DFT results

Hf3GeO8 in C2/m by DFT-PBEsol => hole conductivity effective mass (directional harmonic mean) 2.004 m_0
ordered In0.5Al1.5O3 in R3 by DFT-PBEsol => electron effective mass 0.36 m_0
Sn7ZnO8 in Cm, +2% axial strain in the [100] direction by rev-vdW-DF2 => atomic volume 17.3 Å3/atom
TaSnS4 in P-6m2 by PBE+D3(BJ) => formation enthalpy -0.69 eV per atom
SrZrO3 in R3m by DFT-PBEsol => calculated energy band gap 3.38 eV
NiCu in Pm-3m by DFT-PBE => mean Fermi velocity ⟨v_F⟩ 2.122 10⁵ m/s, largest local magnetic moment (spin contribution) 0.183 μ_B
ZrPdS4 in P2/m, -1.2% biaxial strain in the (100) plane by rVV10 => atomic volume 20.7 Å3/atom
PdPtSi2 in Pmn2_1, under biaxial strain of +2% in the (001) plane by DFT-PBE => DOS near E_F (about ±0.2 eV) 0.252 states/eV per atom, strain energy 7.901 meV atom⁻¹, avg. in-plane stress (+ = tension) 4.256 GPa
K2Ag2SeTe in P4mm by r²SCAN+D3(BJ) (remark: without LO-TO splitting) => highest phonon wavenumber at q = 0 (without LO–TO splitting) 149 cm^-1
La2CoNi7Zn2 in P-6m2, under biaxial strain of +3% in the (0001) plane by DFT-PBEsol => unit-cell parameter a 5.188 Å, lattice constant c 7.619 Å, D_calc 8.214 g/cc, average nearest-neighbor distance ⟨d_NN⟩ 2.501 Å, shortest center-to-vertex distance in the Zn coordination polyhedron 2.440 Å, maximum first-shell bond length around zinc 2.457 Å
ordered Na0.5Li0.5TaS3 in R32, at p = 15 GPa by DFT-PBE => calculated energy band gap 0.00 eV
TaCo in Pm-3m by EAM (force field) (remark: not the ground state) => single-crystal elastic constant C11 152.3 GPa, single-crystal elastic constant C12 166.6 GPa, single-crystal elastic constant C44 91.53 GPa
beta-Si3N4 in P6_3/m, +1.6% axial strain in the [0001] direction by GLLB-SC => hole conductivity effective mass (directional harmonic mean) 1.144 m_0
ordered Mg0.25Cd0.25Zn0.5O in P4mm by r²SCAN+rVV10 => atomic volume 12.4 Å3/atom
Ga2AlAs2Sb in I-4m2, under biaxial strain of -0.5% in the (001) plane by PET-MAD-S 1.6 (machine-learned potential) => strain energy 0.388 meV atom⁻¹, avg. in-plane stress (+ = tension) -0.505 GPa
ordered Mg0.5Hg0.5Te in R-3m by DFT (LDA) => DOS near E_F (about ±0.4 eV) 0.473 states/eV per atom